DFT results

* SbVO4 [No. 109], neutral antisite vanadium on the antimony sublattice, 24-atom supercell, elemental reference states: r2SCAN-L (remark: doubtful: it includes the strain energy of another functional's geometry) ΔEf -3.41 eV
* Al3As2Sb [Pm], neutral H interstitial, 48-atom cell, from the pure elements: PET-OMat-S (machine-learned potential) ΔEf 1.14 eV
* WMo3S4Se4 [No. 25], neutral antisite molybdenum on the selenium sublattice (next to 3 Mo), 24-atom supercell, elemental reference states: HSE06 (remark: doubtful: it includes the strain energy of another functional's geometry) ΔEf 4.75 eV
* Mn3GaVSe8 [R3m], neutral Ga-on-Mn antisite, 26-atom cell, from the pure elements: r²SCAN ΔEf 0.69 eV
* GaB2As2Sb [Cm], neutral F interstitial, 30-atom cell, from the pure elements: N12 (remark: doubtful: it includes the strain energy of another functional's geometry) ΔEf -2.39 eV
* Ba2La2CoTe2O12 [No. 148], neutral antisite cobalt on the lanthanum sublattice, 38-atom supercell, elemental reference states: PBEsol ΔEf 9.15 eV
* Sr4Au2N [I4/mmm], neutral N vacancy, 35-atom cell, from the pure elements: r²SCAN ΔEf 1.48 eV
* In6GaAs2Sb5 [No. 8], neutral antimony vacancy (site 5 of 5), 42-atom supercell, elemental reference states: r2SCAN+D3(BJ) (remark: doubtful) ΔEf 2.30 eV